Task: estimate the r²SCAN+SOC result for HfZrMoZn in F-43m (remark: doubtful: it includes the strain energy of another functional's geometry).
Answer: formation enthalpy -0.14 eV/atom

Task: estimate the SOGGA result for the (010) face of Mn3 Na1 O6 in C2/m (8.4 Å film) (remark: doubtful: it includes the strain energy of another functional's geometry).
Answer: E_surf 1.26 J m⁻²

Task: estimate the HSE06 hybrid DFT result for In8 S1 Se3 in Cm.
Answer: density of states within about 0.4 eV of the Fermi energy 0.205 states/eV per atom and enthalpy of mixing ΔH_mix from the Cmcm end members In2Se and In2S 2.495 meV per atom

Task: estimate the HSE06 hybrid DFT result for Pb substituting for Sn in Sc5Ga2Sn in Fmmm (1 in 4).
Answer: density of states within about 0.4 eV of the Fermi energy 0.609 states/eV per atom

Q: What does AM05 give for the (110) face of C3 O2 Ti6 in C2/m (8.7 Å film)?
A: The work function Φ is 2.49 eV.

Q: What does mBEEF give for Ag3 Al2 Ba3 Cd1 Ge6 in F222 (remark: doubtful: it includes the strain energy of another functional's geometry)?
A: The formation enthalpy is -0.40 eV/atom.

Q: What does r²SCAN+SOC give for In substituting for Au in AuAg3 in I4/mmm (1 in 8)?
A: The density of states within about 0.4 eV of the Fermi energy is 0.262 states/eV per atom.

Q: What does SevenNet-l3i5 (machine-learned potential) give for Ag2 Ba3 Mg1 in P4/mmm?
A: The C44 is 10.05 GPa, the Poisson's ratio (Voigt–Reuss–Hill average) is 0.282, the polycrystalline longitudinal elastic wave velocity v_l is 2.703 km/s, the speed of sound (shear waves, polycrystal) is 1.489 km/s and the Debye temperature Θ_D from the average sound velocity is 146.5 K.

Q: What does PBEsol+D3 give for a sheet of SiSbSe3 in R-3 (2 layers)?
A: The hole effective mass (harmonic mean over directions) is 0.743 m0.

Q: What does r²SCAN+D3(BJ) give for neutral antisite Ti on the vanadium sublattice in O3 Ti1 V1 in R32 (40-atom cell)?
A: The total spin magnetic moment of the cell is 1 μ_B and the max. atomic spin moment m_s is 1.853 μ_B.

Q: What does optB86b-vdW give for the (110) face of Bi1 Li1 in P4/mmm (7.1 Å film) (remark: doubtful)?
A: The work function Φ is 4.37 eV.

Q: What does DSH give for In2GaP3 in Pmm2?
A: The theoretical maximum bandgap in the neighbourhood of the Fermi energy is 1.632 eV and the theoretical energy separation between the highest filled and lowest empty states is 1.632 eV.